DFT results

wurtzite ZnO with 8.33% Ca on the cation sublattice, Zn<sub>44</sub>Ca<sub>4</sub>O<sub>48</sub> SQS (one configuration), (0001) film strained biaxially by -2%, homogeneous +P to -P or reverse switching through the layered hexagonal structure; r2SCAN (remark: not checked against measurements); ferroelectric switching barrier 307.8 meV per formula unit; ΔE between final and initial polarization states, E<sub>final</sub> − E<sub>initial</sub>, with dopants kept on their original sites 0.2 meV per formula unit; P<sub>sp</sub> (half the switching charge along c) 89.4 μC/cm²
hafnon (HfSiO<sub>4</sub>), nickel substituting for hafnium (NiHf); HSE06 (remark: less sure for a partly filled d or f shell; the host's gap may be too narrow; this method missed its lab check); ε(-1/+1) − E<sub>v</sub> 1.01 eV; E<sub>c</sub> − ε(-1/+1) 6.24 eV; ε(-2/-1) − E<sub>v</sub> 1.62 eV; E<sub>c</sub> − ε(-2/-1) 5.62 eV; ε(-3/-2) − E<sub>v</sub> 6.57 eV; E<sub>c</sub> − ε(-3/-2) 0.68 eV
4H-SiC in P6<sub>3</sub>mc, interstitial arsenic atom (As<sub>i</sub>), 4H, q = 0, 1 unpaired electron, averaged over crystal directions; PBEsol (partly with r2SCAN force constants) + T-matrix and Boltzmann transport (remark: the same calculation in r2SCAN missed its lab check; leaves out scattering by the defect's spin or reorientation; from a small supercell, whose images affect the defect strongly; rough, as a distortion around the defect is nearly unstable); κ<sub>ph</sub> (T = 300 K, n<sub>def</sub> = 1 × 10¹⁷ cm⁻³) 420 W m⁻¹ K⁻¹; phononic thermal conductivity at 300 K with 1 × 10¹⁸ defects per cubic centimeter 382 W m⁻¹ K⁻¹; κ<sub>ph</sub> (T = 300 K, n<sub>def</sub> = 1 × 10¹⁹ cm⁻³) 267 W m⁻¹ K⁻¹; κ<sub>latt</sub>(300 K) at a defect concentration of 1×10²⁰ cm⁻³ 127 W m⁻¹ K⁻¹
a-In–Ga–Zn–O with cation ratio In:Ga:Zn = 3:2:1, O atom (neighbours Ga at 1.96 Å (which has 5 O), Zn at 1.97 Å (4 O), Zn at 2.04 Å (5 O), In at 2.32 Å (6 O)), defect-free quenched configuration #3, spectral broadening 1 eV, measured ZnO peak used as the energy calibration standard; r2SCAN with half a core hole (remark: not checked against measurements; a learned potential made the glass); maximum cross-section σ<sub>max</sub> of the 1st of 3 O K-edge absorption peaks 0.93 Mb; O K-edge XANES peak height (absolute cross section, 2nd of 3 peaks) 1.18 Mb; σ<sub>peak</sub> (O K-edge XAS, peak 3 of 3) 0.48 Mb